First-principles data

GGA-PBEsol predicts that the (100) face of intermetallic Au8Ga3Sn2 [No. 12] (thickness t = 6.7 Å) has an E_surf of 0.7 J/m^2.
GGA-PBEsol predicts that the (001) face of intermetallic CrAu8Ag2 [No. 2] (thickness t = 7.6 Å) (remark: not the ground state) has an E_surf of 1.3 J/m^2.